Computed values

Q: What does PBE give for t-ZrO2?
A: The mean electron mass is 0.81 electron masses.

Task: estimate the PBE result for ordered Cd0.5Zn0.5Te (No. 160) ((0001)-plane biaxial strain: -3.6%).
Answer: mean electron mass 0.07 electron masses

Q: What does PBEsol give for ordered Sn0.125Si0.875C (No. 160)?
A: The mean electron mass is 0.46 electron masses.

Task: estimate the PBE result for SnWO5 (No. 6) ((001)-plane biaxial strain: +1%) (remark: doubtful: the gap is so narrow that the bands may be inverted).
Answer: mean electron mass 0.47 electron masses

Q: What does r²SCAN+D3(BJ) give for B1 AgCl (pressure: 1 GPa)?
A: The mean electron mass is 0.28 electron masses.
When AgCl (Fm-3m) at ambient pressure is measured, the electron mass is 0.431 m_e (polaron mass, low temperature, cyclotron resonance).

Q: What does PBEsol give for Cd2ZnS2Se (No. 156) ((0001)-plane biaxial strain: +0.75%)?
A: The mean electron mass is 0.10 electron masses.

Task: estimate the GLLB-SC result for vacancy-ordered double perovskite Rb2SnBr6 ((110)-plane biaxial strain: +1%).
Answer: mean electron mass 0.49 electron masses

Q: What does LDA give for MgSnS2 (No. 99)?
A: The mean electron mass is 0.33 electron masses.

Task: estimate the PBE result for ordered Mo0.5W0.5O3 (No. 99) (remark: doubtful: the gap is so narrow that the bands may be inverted).
Answer: mean electron mass 0.23 electron masses

Task: estimate the GFN1-xTB (tight binding) result for β-Si3N4 (uniaxially strained by -1% along [0001]).
Answer: mean electron mass 1.23 electron masses
Measurements on Si3N4 (amorphous) find an electron mass of 0.5 m_e (film, approximate value).

Q: What does LDA give for PbO (No. 64)?
A: The mean electron mass is 0.26 electron masses.

Q: What does PBE give for LiMgP (No. 129)?
A: The mean electron mass is 0.43 electron masses.

Q: What does r2SCAN give for C (No. 206) (ε_biax = +2.4% in the (110) plane, all other strains zero)?
A: The mean electron mass is 0.40 electron masses.
Experiment gives unstrained C (diamond, Fd-3m) an electron mass of 0.386 m_e (single crystal, conductivity, time-resolved cyclotron resonance).

Q: What does LDA give for a sheet of W2S3Se (+3% uniaxial strain along a shortest lattice vector)?
A: The mean electron mass is 0.30 electron masses.

Task: estimate the PBEsol result for cubic LaAlO3 (Pm-3m) (+2.4% biaxial strain in the (001) plane).
Answer: mean electron mass 0.51 electron masses

Q: What does PBE+D3 give for MgZn5O6 (Cm) (-1.2% uniaxial strain along [100])?
A: The mean electron mass is 0.20 electron masses.

Q: What does GLLB-SC give for NaNbO3 (No. 38)?
A: The mean electron mass is 0.60 electron masses.

Task: estimate the TASK result for Sc3C2Br (P-3m1) (on the lattice of Sc3C2Cl).
Answer: mean electron mass 0.49 electron masses

Q: What does PBE+D3(BJ) give for InGaCdO4 (No. 160) (shear strain of +6.75% between the [1-100] and [11-20] directions) (remark: doubtful: differences from other cells or methods may come from unequal k-meshes, smearings or other settings)?
A: The mean electron mass is 0.14 electron masses.

Q: What does PBEsol+U give for CuCrO2 (C2/m) (+1% biaxial strain in the (001) plane)?
A: The mean electron mass is 0.87 electron masses.

Task: estimate the PBEsol result for Ba2AlNbO6 (No. 225) (remark: doubtful).
Answer: mean electron mass 0.92 electron masses

Task: estimate the PBEsol result for ScLuO3 (No. 155) (remark: doubtful).
Answer: mean electron mass 2.78 electron masses

Q: What does PBE+D3 give for NaNO2 (Imm2)?
A: The mean electron mass is 2.99 electron masses.

Q: What does LDA give for AlB5N6 (No. 189) (uniaxially strained by +1.5% along [1-100])?
A: The mean electron mass is 0.93 electron masses.